r²SCAN + defect scattering theory gives one excess Mo atom in Al8Mo3 in #12 (on the Al sublattice, displacing the host Al, monoclinic cell with β = 101°) (remark: not checked against measurements; only the initial slope, as a whole at.% may add far less; may not be converged with the cell's size; less reliable, as a host atom has left its site) a Δρ_0,avg/c in the dilute limit of 10700 μΩ cm per at.%, an a-axis residual resistivity per atomic percent in the dilute limit of 7820 μΩ cm per at.%, a dilute-limit defect resistivity per at.% for current along b of 14900 μΩ cm per at.% and a c-axis residual resistivity per atomic percent in the dilute limit of 9520 μΩ cm per at.%.
PBEsol at r²SCAN's lattice predicts that P-site N neighboring a H interstitial defect in zinc-blende indium phosphide (q = +1, C3v) has a length of the H–N bond at the defect center in a supercell of 64 lattice sites with single-k-point sampling of 1.038 Å.
DD-r²SCAN gives O-site C in rutile tin dioxide (spin-polarized, total moment 0 μB at charge state +6 and 1 μB at charge state +5) (remark: it has rearranged away from the named sites; the same atoms are lower as another defect; one charge is never the lowest (negative U); an unsure charge correction; such values missed their lab check) a vertical optical transition energy for electron ionization at q = +5 of 3.08 eV and a vertical PL energy, valence band hole captured by the defect at q = +5 of 0.91 eV.
RPBE//rev-vdW-DF2 gives the reaction Al(iPr-amd)(C2H5)* → Al(C2H5)* + iPr-amd* on Al/Cu-terminated θ-CuAl2(101) (iPr-amd: N,N'-diisopropylacetamidinate) (remark: this method puts whole depositions too far uphill) a reaction energy with each species adsorbed separately of 0.27 eV.
PBEsol on rescaled r²SCAN geometries gives an excess boron atom in a-TaN (mean of the supercells, without zero-point correction) (remark: not checked against measurements; for H in metallic glasses such barriers are mostly above the measured ones; a learned potential made the glass) an activation energy of permeation per atom, relative to α-rhombohedral B of 2.53 eV.
r²SCAN gives a Ga atom (with a share of the trapped electrons; neighbours O at 1.82, 1.84 and 1.95 Å; nearest metal In at 2.60 Å; 1.47 Å from the defect) at an O vacancy with one H 3.2 Å away (charge -1; as H on metal; the missing O was bonded to 2 In, 1 Ga and 1 Zn; the metals nearest to the vacant site are Ga at 1.5 Å, In at 1.9 Å, In at 2.1 Å, Ga at 3.7 Å and In at 3.8 Å) in In-Ga-Zn oxide (amorphous, 4:1:1 metal atomic ratio) (remark: a learned potential made the glass; it may ionize in a larger cell; metals trap two of the electrons, and in HSE06 such forms are almost never as stable as charge +1; includes a lasting rearrangement of the glass) a sphere-projected s population difference for the same atom (defective minus defect-free) of 0.10.
LAK on r²SCAN geometries gives a Zn atom (bonded to 4 O; to 5 O without the defect; 1.94 Å from the defect) at an O vacancy (charge 0; the missing O was bonded to 3 In and 1 Zn; nearest metals In at 1.9 Å, Zn at 1.9 Å, In at 2.1 Å, In at 3.2 Å and Zn at 3.5 Å) in In-Ga-Zn oxide (amorphous, 3:2:1 metal atomic ratio) (remark: such values missed their lab check; a learned potential made the glass; it may ionize in a larger cell) a ⁶⁷Zn NMR quadrupolar coupling parameter C_Q of 20.9 MHz.
DD-PBE0 on HSE06 geometries gives N on O's site next to P on Si's site in HfSiO4 in I41/amd (charge -1, spin 1/2, about C1 symmetry) (remark: this charge is never the stable one) a spin population summed over all Hf atoms of 0.70 electrons, a spin population summed over all N atoms of 0.00 electrons, a spin population summed over all O atoms of 0.26 electrons, a spin population summed over all P atoms of 0.01 electrons and a spin population summed over all Si atoms of 0.03 electrons.
r²SCAN predicts that V_O containing one H in amorphous In_3Si_1Zn_2O_x (remark: a learned potential made the glass; not checked against measurements; the RPA puts such levels lower in energy; some of its traps are shallow in r2SCAN, and may ionise in a larger cell; at some sites another trap is over 1 eV lower) has a standard deviation over sites of the Fermi level at which charge states +1 and -1 have equal formation energy of 0.23 eV and a SD of the (+1/-1) CTL over sites, with any downhill hop taken in both charge states of 0.22 eV.
optB88-vdW//rev-vdW-DF2 predicts that the bond-breaking step N2O* → N2* + oxygen adatom on molybdenum (110) with a preadsorbed CO density of 10.7 nm⁻² (simulation cell of 1.12 nm² in the surface plane) (remark: the same calculation in rev-vdW-DF2 missed its lab check on clean surfaces' barriers; the layer rearranges into a higher form than its reference, and a lower one may exist) has a transition-state energy relative to the separately adsorbed products of 2.62 eV.
one-shot HSE06 on r²SCAN+rVV10 orbitals and geometries predicts that an unsupported 8-cation-layer (011) slab cleaved from ferroelectric o-HfO2 (Pca21) (P ∥ c, 3 H2O(ads) per face and 1 H⁺ transferred (+ face → − face) per 37 Å² cell) (remark: not checked against measurements; the bare film is only metastable) has a H2O adsorption energy per cell relative to the bare film (negative = favorable) of -8.370 eV.
a mean-field microkinetic model on rev-vdW-DF2 (worse than guessing on published processes) gives thermal (non-plasma) ALD of Ni onto Ni(111) with sequential Ni(iPr-dad)2 and HCOOH exposures, Ni(iPr-dad)2 first (doses: 10 Pa for 2 s then 100 Pa for 10 s, with 5 s purges, iPr-dad: 1,4-diisopropyl-1,4-diazabutadiene) (remark: this model missed its lab check; may miss an oxide, with no Hubbard U; the model has no sink for the precursor's carbon, so any that stays limits growth; no growth of Ni, with solid C favoured; that may be false, as this functional puts deposition too far uphill) a net per-cycle Ni growth at 100 °C of 0.00 atoms/nm² and a net per-cycle Ni growth at 200 °C of 0.00 atoms/nm².